First-principles data

[DFT-r2SCAN] AgZnAsS4 (I-4): reciprocal of the direction-averaged inverse hole effective mass = 1.108 m0
[DFT-PBEsol] Cd2ZnSe2Te (I-4m2): reciprocal of the direction-averaged inverse hole effective mass = 0.137 m0, G_Hill = 17.14 GPa, isotropic Young's modulus in the Voigt–Reuss–Hill (VRH) scheme = 46.26 GPa, elastic constant C11 = 80.09 GPa, elastic constant C12 = 29.82 GPa
[DFT-r2SCAN] Ba2S2Se2Zr (I4/mmm) (remark: doubtful): reciprocal of the direction-averaged inverse hole effective mass = 0.856 m0
[DFT-r2SCAN] ordered MgS0.2Te0.8 (R3m): reciprocal of the direction-averaged inverse hole effective mass = 0.546 m0